Simulation summary

The point defect Vac(Ti)⁰ in Zr2TiMoC4 [#12] (supercell of 32 atoms) was studied in r²SCAN+SOC, where its density of states within about 0.4 eV of the Fermi level equals 0.241 states/eV per atom.
Within DFT-r2SCAN, the point defect F(O) in CmO2 [#225] (1 out of 16) (remark: doubtful) is found to have a density of states within about 0.4 eV of the Fermi level of 0.547 states/eV per atom and a spin polarisation near the Fermi level of 100 %.
Ca6Sc2Cu5Au3 [#107] was studied in DFT-PBEsol, where its density of states within about 0.4 eV of the Fermi level equals 0.674 states/eV per atom and its energy of mixing from Ca3ScAu4 and Ca3ScCu4 in the P4/mmm structure equals -1.874 meV/atom.
Y3SeS2 [#164] was studied in DFT-HSE06, where its density of states within about 0.4 eV of the Fermi level equals 0.425 states/eV per atom.
Y8Sn5Bi [#82] was studied in DFT-HSE06, where its density of states within about 0.4 eV of the Fermi level equals 0.604 states/eV per atom.
A neutral Pd-on-Hf antisite (14-fold site) in Hf2Pd [Fd-3m] (24-atom cell) was studied in DFT-PBEsol, where its density of states within about 0.4 eV of the Fermi level equals 1.030 states/eV per atom.
Nb6RuAu [Pm-3] was studied in TASK, where its density of states within about 0.4 eV of the Fermi level equals 0.716 states/eV per atom.
The point defect Cu(Ir) in TiIrCoAl [#99] (1 out of 8) was studied in mBEEF, where its density of states within about 0.4 eV of the Fermi level equals 0.635 states/eV per atom.
Ca2RhIr3Sn4 [#21] was studied in HSE12s, where its density of states within about 0.4 eV of the Fermi level equals 0.395 states/eV per atom.
Within mBEEF, the point defect Si(Al) in TaPt6Al [#123] (1 out of 4) is found to have a density of states within about 0.4 eV of the Fermi level of 0.355 states/eV per atom.
Within DFT-HSE06, the point defect Vac(Se)⁰ (site 1 of 2) in Pd3NiSe6 [#146] (supercell of 30 atoms) is found to have a density of states within about 0.4 eV of the Fermi level of 0.401 states/eV per atom.
Within r²SCAN+rVV10, Hf substituting for Co in Co2ZrSi2 [I4/mmm] (1 in 10) is found to have a density of states within about 0.4 eV of the Fermi level of 0.501 states/eV per atom.
NbTe5 [#63] was studied in SCAN+rVV10, where its density of states within about 0.4 eV of the Fermi level equals 0.458 states/eV per atom.
The point defect Ge(Cu) in L12 PdCu3 [#221] (1 out of 24) was studied in DFT-r2SCAN, where its density of states within about 0.4 eV of the Fermi level equals 0.283 states/eV per atom.
Fe3Pt2Ni5 [#123] was studied in DFT-PBEsol, where its density of states within about 0.4 eV of the Fermi level equals 1.138 states/eV per atom, its spin polarisation near the Fermi level equals -37.64 % and its largest spin moment on one atom equals 2.741 μB.
The point defect Zr(Nb) in Nb3S4 [#176] (1 out of 12) was studied in HISS, where its density of states within about 0.4 eV of the Fermi level equals 0.169 states/eV per atom.
A neutral S vacancy in Zr2S [P63/mmc] (24-atom cell) was studied in r²SCAN+SOC, where its density of states within about 0.4 eV of the Fermi level equals 0.560 states/eV per atom.
TaVGe [Pnma] was studied in AM05, where its density of states within about 0.4 eV of the Fermi level equals 0.484 states/eV per atom.
MgPdGa [#107] was studied in SCAN+rVV10, where its density of states within about 0.4 eV of the Fermi level equals 0.272 states/eV per atom.
Within DFT-PBEsol, Zr5Rh2Pt [#69] is found to have a density of states within about 0.4 eV of the Fermi level of 1.118 states/eV per atom.
ScCoNiGa [#216] was studied in rMS-RPBEl, where its density of states within about 0.4 eV of the Fermi level equals 0.347 states/eV per atom, its spin polarisation near the Fermi level equals 49.58 % and its largest spin moment on one atom equals 1.126 μB.
The point defect Sb(As) (site 2 of 2) in In8N3As5 [#119] (1 out of 10) was studied in r²SCAN+SOC, where its density of states within about 0.4 eV of the Fermi level equals 0.189 states/eV per atom.
The point defect Vac(Rh)⁰ in MgRh2NiC [#123] (supercell of 30 atoms) was studied in DFT-r2SCAN (remark: doubtful: the average over energy may be far from the value at the Fermi level itself, and can even change the other way), where its density of states within about 0.4 eV of the Fermi level equals 0.382 states/eV per atom.
Within DFT-PBEsol, Mg2CeNi9 [#166] is found to have a density of states within about 0.4 eV of the Fermi level of 1.159 states/eV per atom, a spin polarisation near the Fermi level of -11.47 % and a largest spin moment on one atom of 0.174 μB.